According to r²SCAN+rVV10, a free-standing (101) film of 2 cation layers cut from tetragonal (P42/nmc) Hf0.5Zr0.5O2 (indexed on a 3.6 × 3.6 × 5.2 Å cell, Hf and Zr in alternate planes, with 4 × (O replaced by 2 F) on each face per 45 Å² cell) (remark: not checked against measurements; the film left that phase as it relaxed, and what it became depends on the search; the phase may yet survive in DFT; the k-mesh can miss a band edge) has an energy from the valence band maximum to the vacuum level (average of both surfaces) of 10.19 eV, an E<sub>vac</sub> − E<sub>CBM</sub> averaged over both faces of 4.71 eV and a calculated band-gap energy (counting any surface states) of 5.48 eV.

At the HSE06 on r²SCAN+rVV10 geometries level, a freestanding (100)-oriented brookite (Pbca) TiO<sub>2</sub> film 6 cation layers thick (indexing cell 9.2 Å × 5.4 Å × 5.1 Å, NH<sub>3</sub> uptake of 1 per 28 Å² per side) (remark: not checked against measurements; sensitive to the arrangement of H; the k-mesh can miss a band edge) shows an energy from the valence band maximum to the vacuum level (average of both surfaces) of 6.92 eV, an E<sub>vac</sub> − E<sub>CBM</sub> averaged over both faces of 3.05 eV and a calculated band-gap energy (counting any surface states) of 3.86 eV.

At the one-shot HSE06 on r²SCAN+rVV10 orbitals and geometries level, an isolated Al<sub>2</sub>O<sub>3</sub>(001) slab of 6 cation layers built from the θ phase (C2/m) (indexed on a 11.8 × 2.9 × 5.6 Å cell, 2×1 cell, with 1 × (3 O replaced by 2 N) on each face per 34 Å² cell) (remark: this method missed its lab check; the k-mesh can miss a band edge) shows an ionization energy (IE) from the bulk VBM to the mean vacuum level of the two faces of 8.63 eV.

At the r²SCAN+rVV10 level, a free-standing (001) film of 6 cation layers cut from antipolar orthorhombic (Pbca) ZrO2 (indexed on a 10.1 × 5.3 × 5.1 Å cell, with 5 H2O taken up on each face per 53 Å² cell) (remark: the same calculation in HSE06 missed its lab check; some molecules are loosely bound and turn easily; sensitive to the arrangement of H; the k-mesh can miss a band edge) shows a bulk-based ionization potential (IP) of the surface with higher E<sub>vac</sub> of 6.60 eV and a bulk-referenced IP of the surface with the lower vacuum energy of 5.56 eV.

At the r²SCAN+rVV10 level, a free-standing (-111) film of 5 cation layers cut from monoclinic (P21/c) HfO2 (with 4 H2O taken up on each face per 44 Å² cell) (remark: not checked against measurements; some molecules are loosely bound and turn easily; sensitive to the arrangement of H; the k-mesh can miss a band edge) shows an IP (surface with the higher vacuum level) of 5.50 eV, an IE (lower-E<sub>vac</sub> face) of 5.44 eV, an E<sub>vac</sub> − E<sub>CBM</sub> at the surface with the higher vacuum level of 0.84 eV, an electron affinity χ at the face with the lower vacuum level of 0.77 eV and a calculated band-gap energy (counting any surface states) of 4.67 eV.

According to one-shot HSE06 on r²SCAN+rVV10 orbitals and geometries, a (10-10) slab in vacuum with 6 cation layers cleaved from bulk wurtzite GaN (space group P6_3mc) (ε<sub>∥</sub> = +2% (biaxial), no surface passivation) (remark: this method missed its lab check; the k-mesh can miss a band edge) has an ionization energy (IE) from the bulk VBM to the mean vacuum level of the two faces of 6.47 eV.

According to r²SCAN+rVV10, a free-standing (100) film of 6 cation layers cut from polar orthorhombic (Pca21) HfO2 (polar axis c, 1×2 cell, bare, doped with 2 Gd for Hf and 1 O vacancy per 51 Å² cell, dopants in the middle layers) (remark: not checked against measurements; the doped film is only metastable; the k-mesh can miss a band edge; 4f levels left out) has an IP (surface with the higher vacuum level) of 7.67 eV, an IE (lower-E<sub>vac</sub> face) of 7.23 eV, an E<sub>vac</sub> − E<sub>CBM</sub> at the surface with the higher vacuum level of 3.83 eV, an electron affinity χ at the face with the lower vacuum level of 3.39 eV and a calculated band-gap energy (counting any surface states) of 3.84 eV.

According to r²SCAN+rVV10, a (100)-oriented freestanding β-Ga<sub>2</sub>O<sub>3</sub> (C2/m) film 6 cation layers thick (indexed with a = 12.2 Å, b = 3.0 Å, c = 5.8 Å, (2×1) slab, each surface with 1 adsorbed H<sub>2</sub>O per 35 Å²) (remark: not checked against measurements; sensitive to the arrangement of H; the k-mesh can miss a band edge) has an energy from the valence band maximum to the vacuum level (average of both surfaces) of 6.55 eV, an E<sub>vac</sub> − E<sub>CBM</sub> averaged over both faces of 3.59 eV and a calculated band-gap energy (counting any surface states) of 2.97 eV.

At the one-shot HSE06 on r²SCAN+rVV10 orbitals and geometries level, a (0001) slab in vacuum with 10 cation layers cleaved from bulk wurtzite AlN (space group P6_3mc) (2×2 cell (33 Å²), adsorbed ion pairs at 3 per cell, F⁻ on the positive face, H⁺ on the negative face) (remark: this method missed its lab check; sensitive to the arrangement of H; the k-mesh can miss a band edge) shows a bulk-referenced ionization potential of the positively polarized surface of 10.77 eV and an ionization energy from the bulk VBM at the negative polar surface of 4.25 eV.